Within a mean-field microkinetic model on optB88-vdW//rev-vdW-DF2 (worse than guessing on published processes), the thermal HfSi ALD cycle HfI4/purge/SiH3N(CH3)2/purge on Si-terminated HfSi(210) (axes b < c < a) (doses: 10 Pa for 2 s then 100 Pa for 10 s, with 5 s purges) (remark: this model missed its lab check; some by-products' volatility is assumed; saturation is unsure, as dense layers rebuild the surface; no growth of HfSi, with solid C favoured; that may be false, as this functional puts deposition too far uphill) is found to have a net Hf deposition per ALD cycle at 200 °C of 0.00 atoms/nm², a net Si deposition per ALD cycle at 200 °C of 0.00 atoms/nm², a net Hf deposition per ALD cycle at 300 °C of 0.00 atoms/nm² and a net Si deposition per ALD cycle at 300 °C of 0.00 atoms/nm².